IrO2 (P42/mnm), (100) surface, 6.7 Å film / GGA-PBEsol / DOS within ~0.2 eV of E_F: 0.777 states/eV per atom
anti-CdI2-type dititanium oxide, (10-10) surface, thickness t = 15.5 Å / r²SCAN / WF: 3.80 eV
ordered Mg0.25Cd0.75O (Pm-3m, no. 221) / r²SCAN / bulk modulus K: 152 GPa
TaNbC2 (P-6m2), V substituting for Nb, 1 in 8 / GGA-PBE / substitutional energy: 0.35 eV
CaPbI4 (P2/m) / PBEsol+D3(BJ) / V/N: 36.6 A^3/atom
RhIrO4 (Cmmm), neutral O vacancy (next to 2 Ir and 1 Rh), 24-atom cell, from the pure elements / r²SCAN (remark: doubtful: it includes the strain energy of another functional's geometry) / E_form: 3.50 eV
MgSiN2 (magnesium silicon nitride), (110)-oriented film, slab thickness of about 10 Å, indexed in the ordered cell, Mg atoms nearest the surface replaced with Be / HSE06@PBE / computed direct band gap: 4.274 eV
WGeSi (Cmcm, no. 63), (001) surface, thickness t = 11.5 Å / GGA-PBE / DOS within ~0.2 eV of E_F: 0.630 states/eV per atom
ordered Sn0.75Ge0.25O2 (Cmmm, no. 65), neutral vacancy on the Sn sublattice (site 1 of 2), 48 atoms per supercell / GGA-PBEsol / average outward displacement of the defect's nearest neighbors: 0.072 Å / largest host-atom relaxation distance: 0.177 Å
VWS2Te2 (P3m1, no. 156), Te-site Bi (next to 3 V), 1 in every 8 substituted / PBE+D3(BJ) / DOS within ~0.4 eV of E_F: 0.369 states/eV per atom / spin polarisation near the Fermi level: -18.98 % / total spin magnetic moment of the cell: 3.793 Bohr magnetons / largest on-site spin moment: 0.926 Bohr magnetons
WNb2 (Fmmm, no. 69) / PET-MAD-S 1.6 (machine-learned potential) / V/N: 17.4 A^3/atom
HgCdSSe (R3m, no. 160), neutral vacancy on the Cd sublattice, 28 atoms per supercell / revPBE+D3(BJ) (remark: doubtful: the moment doesn't fit the electron count, so bands are partly filled on this k-mesh) / total spin magnetic moment of the cell: 0.788 Bohr magnetons / largest on-site spin moment: 0.163 Bohr magnetons
YSc2In3N6 (C2/m) / GGA-PBE / computed direct band gap: 1.998 eV
AuPt (P-6m2, no. 187), (11-20) surface, thickness t = 9.7 Å / GGA-PBE / WF: 5.14 eV
ordered Cd0.5Zn0.5S (P3m1, no. 156), S-site N (next to 3 Cd and 1 Zn), 12.5% N doping / GGA-PBE / lattice parameter a: 3.933 Å / c lattice constant: 6.507 Å / mean distance between the dopant and its 4 nearest neighbours: 2.145 Å / change in cell volume per atom: -5.667 %
Si3C2Ge (P3m1), neutral Si interstitial, 24-atom cell / DFT-LDA / DOS within ~0.4 eV of E_F: 0.197 states/eV per atom